Crystal & Space group & System & Functional & Remark & Result \\
\hline
Rb$_{2}$PdH$_{6}$ & Fm$\bar{3}$m & (001) biaxial strain, ε$_{∥}$ = +1%, ε$_{⊥}$ = 0 & mBJ & doubtful & harmonic average of the effective mass of holes over crystal directions 4.667 m0 \\
TeBr & P-1 & - & LDA & - & harmonic average of the effective mass of holes over crystal directions 1.592 m0 \\
In$_{3}$Ga$_{4}$P$_{6}$As & Cm & (100) plane strained biaxially by -0.75% & r2SCAN & - & harmonic average of the effective mass of holes over crystal directions 0.202 m0; strain energy per atom 1.328 meV/atom; average in-plane stress (tensile positive) -1.183 GPa \\
C$_{12}$H$_{8}$N$_{2}$O$_{4}$ & P$\bar{1}$ & pressure: 1 GPa & r²SCAN+D4 & doubtful & harmonic average of the effective mass of holes over crystal directions 4.944 m0 \\
Pb$_{4}$GeS$_{4}$Se & R3m & - & r2SCAN & - & harmonic average of the effective mass of holes over crystal directions 0.159 m0 \\
C$_{6}$H$_{3}$F$_{3}$ & C2/c & pressure: 1 GPa & r²SCAN+D3(BJ) & doubtful & harmonic average of the effective mass of holes over crystal directions 4.312 m0 \\
RbBeP & P6$_{3}$/mmc & - & revTPSS & - & harmonic average of the effective mass of holes over crystal directions 0.416 m0 \\
K3BrI2 & Imm2 & - & HSE06 & doubtful & harmonic average of the effective mass of holes over crystal directions 4.772 m0 \\
Au$_{2}$InAsSe$_{4}$ & I$\bar{4}$ & - & HSE06 & doubtful & harmonic average of the effective mass of holes over crystal directions 2.162 m0 \\
ordered Ag$_{2}$Si$_{0.5}$Ge$_{0.5}$S$_{3}$ & P1 & uniaxially strained by -2% along [100] & r2SCAN & doubtful & harmonic average of the effective mass of holes over crystal directions 1.574 m0 \\
tetragonal SrMoO$_{4}$ & - & pressure: 12 GPa & PBEsol & doubtful & harmonic average of the effective mass of holes over crystal directions 2.225 m0 \\
YSc$_{2}$In$_{2}$N$_{5}$ & R3m & uniaxial strain ∥ [0001]: +2.25%, transverse dimensions constant & PBEsol & - & harmonic average of the effective mass of holes over crystal directions 0.414 m0; strain energy per atom 6.429 meV/atom; σ$_{uniaxial}$ (tensile > 0) 7.637 GPa \\